Formula	System	Functional	Remark	Result
amorphous HfO₂ film surface with an areal OH density of 6.7/nm²	reaction [C8H17O3P]H* + HfCp(NMe2)3 → [C8H17O3P]Hf(C5H5)(NMe2)2* + HNMe2 (HfCp(NMe2)3 = (cyclopentadienyl)tris(dimethylamido)hafnium) at a full inhibitor layer of octylphosphonic acid (bound by OctPO3H2 + OH* → PC8H17O3* + H* + H2O; 5.0 per nm²), 1.19 nm² surface unit cell	HSE06-D3(BJ)//r2SCAN+rVV10	not checked against measurements; from a constrained structure, not a true saddle; one patch of a glass that a learned potential made; the reference layer relaxed to a lower form	ETS relative to the separated reactants 7.40 eV; Ea from the adsorbed state 8.01 eV
Ru(0001) (clean surface)	reaction [C12H28NSi]* + HfCl4 → Cl* + [C12H28NSi]HfCl3* at a full inhibitor layer of (dimethylamino)dimethyl(octyl)silane (bound by SiMe2(nOct)(NMe2) → SiC12H28N* + ½ H2; 1.9 per nm²), 1.57 nm² surface unit cell	r2SCAN+rVV10	not checked against measurements; an unconfirmed saddle	ETS relative to the separated reactants 0.44 eV; Ea from the adsorbed state 1.03 eV
TiN(111), with a full layer of O in the places of the next N, and H on one O in three, carrying the product of O-H* + Ru(EtCp)2 → O-Ru(EtCp)* + EtCpH	reaction Ru(EtCp)* + H2 → RuH* + EtCpH, 0.93 nm² surface unit cell	RPBE//r2SCAN+rVV10	not checked against measurements; a lower path may exist; a structure isn't fully relaxed; its electronic state is in doubt; the precursor's own reaction is doubtful	ETS relative to the separated reactants 1.23 eV
Cu(110) (clean surface)	reaction Ru(tmm)(CO)3 → Ru(CO)3* + tmm* (Ru(tmm)(CO)3 = tricarbonyl(trimethylenemethane)ruthenium) at a full inhibitor layer of aniline (bound by aniline → C6H6N* + ½ H2; 3.7 per nm²), 1.08 nm² surface unit cell	r2SCAN+rVV10	not checked against measurements; a surface atom is drawn up, over an unknown barrier; from a constrained structure, not a true saddle	ETS relative to the separated reactants 3.94 eV; Ea from the adsorbed state 4.59 eV; change in transition-state energy due to the inhibitor (inhibited − uninhibited, most favorable site on each) 6.44 eV
amorphous SiO2 with 4.1 OH per nm²	reaction O-[C3H9Si]* + AlHMe2 → O-AlHMe* + [C3H9Si]Me (AlHMe2 = hydridodimethylaluminium) at a full inhibitor layer of (dimethylamino)trimethylsilane (bound by SiMe3(NMe2) + H* → SiC3H9* + C2H7N; 2.8 per nm²), 1.45 nm² cell	HSE06-D3(BJ)//r2SCAN+rVV10	not checked against measurements; one patch of a glass that a learned potential made; the slab has a lower form	ETS relative to the separated reactants 0.57 eV; Ea from the adsorbed state 1.27 eV; reaction energy from the separated reactants to the adsorbed products -0.65 eV; reaction energy from the separated reactants to the separated products -1.08 eV
W(110) (clean surface)	reaction MoO2Cl2 → MoO2Cl* + Cl* at a full inhibitor layer of butanethiol (bound by BuSH → C4H9S* + ½ H2; 6.1 per nm²), 1.48 nm² surface unit cell	optB88-vdW//r2SCAN+rVV10	not checked against measurements; the inhibitors move aside, over an unknown barrier; the top may be a constrained point on the way into the layer	ETS relative to the separated reactants 1.93 eV